Computed values

HO–Si(μ-CH2)Si–F dimer unit / Quantum ESPRESSO (PBE, equivalent core) / Si 2p CLS (right atom): 1.39 eV
H2N–Si(μ-CH2)Si–H dimer unit / VASP (PBE, half hole) / Si 2p CLS (right atom): 0.58 eV
H–Si–CH2–Si–Br surface dimer (ε = +1%) / r2SCAN ΔSCF with a full core hole / Si 2p CLS (right atom): 1.12 eV
oxygen-bridged silicon dimer terminated by H3C– (left) and –F (right) / Quantum ESPRESSO (PBE, equivalent core) / Si 2p CLS (right atom): 2.06 eV
surface of H2P-Si-Si-F dimer units / r2SCAN ΔSCF with a full core hole / Si 2p CLS (right atom): 0.99 eV
H3CO–Si(O)–CH2–Si–H surface dimer / VASP (PBE, initial state) / Si 2p CLS (right atom): -0.09 eV
H2N–Si–NH–Si–H dimers / VASP (PBE, half hole) / Si 2p CLS (right atom): 0.95 eV
H3CO–Si(O)(O)–Si(CH2)–F dimers at −1% strain / Quantum ESPRESSO (PBE, equivalent core) / Si 2p CLS (right atom): 1.14 eV